DFT results

formula, symmetry, case, observed, functional, remark, computed bandgap [eV]
orthorhombic Al3InAs4, Amm2, -, -, WC, -, 1.04
hexagonal In2MnZr6, P-62m, -, -, LDA, -, 0.00
rhombohedral CdSr3C4N8, R-3m, -, -, DD-r2SCANH, -, 5.32
antiperovskite SnY3C, -, -, -, HISS, -, 0.00
monoclinic SnGeO2, P21, -, -, PBEsol, -, 1.81
monoclinic Ge2BiSbSe5, Cm, -, -, HSE06, -, 0.36
monoclinic AlPO4 (aluminium phosphate), P2/c, -, AlPO4 (phase not stated): optical gap = 8.1 eV, AM05, -, 5.25
rhombohedral Ba4N2HBr, R-3m, "(0001) plane strained biaxially by +1.5%, remaining dimensions unchanged", -, HSE06, -, 2.03
NOF, P212121, at 3 GPa, -, GW (G0W0 from LDA), "doubtful: the cells may differ in a second way, such as a distortion that only some of them made, so their differences needn't come from the stated change", 4.92
rhombohedral barium bismuthate, R-3, +1.12% shear deformation between [1-100] and [0001], -, LAK, "doubtful: the cells may differ in a second way, such as a distortion that only some of them made, so their differences needn't come from the stated change", 0.42
trigonal Sn3Cd3Se5Te, P3m1, lattice fixed to that of Cd3Zn3Se5Te, -, r²SCAN, -, 0.00
AgGaGeS4, I-4, -, AgGaGeS4 (Fdd2): band gap = 2.8 eV, PBEsol, -, 1.79